According to PBEsol, the (100) surface of Ti3CN2 [C2/m] (4.5 Å film) has a work function of 3.82 eV. At the WC level, the (11-20) surface of K4NaCl5 [R-3m] (4.4 Å film) shows an electron affinity of 0.60 eV. At the PBEsol level, the (001) surface of rock-salt PbSe (9.3 Å thick film) shows a surface energy of 0.29 J/m². According to MACE-MPA-0 (machine-learned potential), $\mathrm{Zn_{Ni}}$ (site 1 of 2) in Pt$_2$Ni$_3$ [C2/m] (1/18 substitution) has a substitution energy of -0.75 eV. According to SevenNet-0 (machine-learned potential), ordered Ta$_{0.25}$Nb$_{0.75}$N [C2] has a volume of 11.1 Å³ per atom. At the PET-MAD-S 1.6 (machine-learned potential) level, the (001) surface of MnP-type NiGe (11.5 Å thick film) shows a surface energy of 1.51 J/m². At the PBEsol level, the (100) surface of BaAgNiP$_2$ [I$\bar{4}$m2] (6.2 Å thick film) shows a surface energy of 0.64 J/m². According to PBE, the (010) surface of FeNiB$_2$ [P2$_1$/m] (6.0 Å thick film) has a work function of 5.26 eV. According to PBE, a neutral Se vacancy (site 4 of 4) in WMo3S4Se4 [Pm] (24-atom cell, from the pure elements) (remark: doubtful: it includes the strain energy of another functional's geometry) has a formation energy of 2.41 eV. At the r²SCAN level, the (110) surface of NbCo$_2$Al [P4/mmm] (7.8 Å thick film) shows a density of states within about 0.2 eV of the Fermi level of 1.046 states/eV per atom. At the PBE level, ordered Hf$_{0.25}$Ti$_{0.75}$O$_2$ [P$\bar{4}$m2] shows a lattice constant a of 3.853 Å and a lattice constant c of 9.927 Å. According to HSE06+D4, In2CS [P3m1] has a computed smallest direct gap of 0.469 eV. According to r²SCAN+rVV10, ZrTiSnSe$_6$ [Cm] has a formation energy of -1.07 eV per atom. According to PBE, Fe$_4$Ni [I4/m] has a lattice constant a of 6.369 Å, a lattice constant c of 2.878 Å, a density of 8.025 g/cm³, a mean distance to the nearest neighbour of 2.470 Å and a shortest distance between two atoms of 2.465 Å. At the PBE level, the (001) surface of ReSTe [F$\bar{4}$3m] (15.1 Å thick film) (remark: doubtful: it includes the strain energy of another functional's geometry) shows a surface energy of 0.45 J/m². According to PBEsol, EuGaAl$_2$As [P3m1] has a volume of 21.6 Å³ per atom. At the PET-MAD-S 1.6 (machine-learned potential) level, a neutral Na vacancy in NaAg2 [Fd-3m] (24-atom cell, Na-rich) shows a formation energy of 1.16 eV. At the PBE level, the (100) surface of ordered Sn$_{0.5}$Ge$_{0.5}$O$_2$ [Cmmm] (12.9 Å thick film) shows a computed band gap of 0.68 eV. According to PET-OMAD-S+D3(BJ) (machine-learned potential), ordered BiSbS$_{0.5}$TeSe$_{1.5}$ [Pm] has a formation energy of -0.27 eV per atom. At the vdW-DF-cx level, a neutral Te vacancy in Mo2Se3Te [P3m1] (24-atom cell, from the pure elements) (remark: doubtful: it includes the strain energy of another functional's geometry) shows a formation energy of 2.04 eV. At the r²SCAN level, $\mathrm{Ge_{Ga}}$ in ordered Ga$_{0.5}$Al$_{1.5}$O$_3$ [R3] (1/4 substitution) shows a substitution energy of 3.53 eV. According to PBE, the (11$\bar{2}$0) surface of alpha-GeTe [R3m] (8.5 Å thick film) has a surface energy of 0.22 J/m². At the PET-OMAD-S (machine-learned potential) level, LaY$_2$Se$_3$ [Immm] shows a transverse speed of sound in a polycrystal of 1.988 km/s and an elastic Debye temperature of 229.4 K. According to HSE06+D3(BJ)-ATM, the (111) surface of cuprite-type Ag$_2$O (10.7 Å thick film) has a computed smallest direct gap of 1.514 eV. When bulk Ag2O (Pn-3m) is measured, the band gap is 1.2 eV (approximate value). At the PBEsol level, the (110) surface of double perovskite Ba$_2$ZnMoO$_6$ (5.8 Å thick film) (remark: doubtful: it includes the strain energy of another functional's geometry) shows a surface energy of 0.96 J/m². According to PET-OMat-S (machine-learned potential), Pt$_3$PdSi$_2$ [C222] has a formation energy of -0.70 eV per atom. According to PBE, SrAuSi$_3$ [I4mm] has a density of states within about 0.4 eV of the Fermi level of 0.289 states/eV per atom. At the r²SCAN level, TlGaTe$_2$ [I4/mcm] shows a shear modulus (Hill average) of 14.62 GPa, a Young's modulus (Hill average) of 36.87 GPa, an elastic constant C11 of 37.88 GPa, an elastic constant C12 of 17.74 GPa, an elastic constant C13 of 14.19 GPa and an elastic constant C33 of 68.64 GPa. According to PBEsol, a neutral In-on-Sb antisite in In3As2Sb [P3m1] (24-atom cell, from the pure elements) (remark: doubtful) has a formation energy of 0.97 eV. At the PBEsol level, neutral $\mathrm{V_{Ge}}$ in GeSi$_2$O$_6$ [C2] (relative to the pure elements, supercell of 36 atoms) shows a formation energy of 12.85 eV. At the MACE-MPA-0+D3(BJ) (machine-learned potential) level, TiGeSi$_2$N$_4$O$_2$ [P1] shows a bulk modulus of 56 GPa. According to PET-OMAD-S (machine-learned potential), the (0001) surface of Li$_3$Ga$_2$ [R$\bar{3}$m] (18.4 Å thick film) has a surface energy of 1.77 J/m².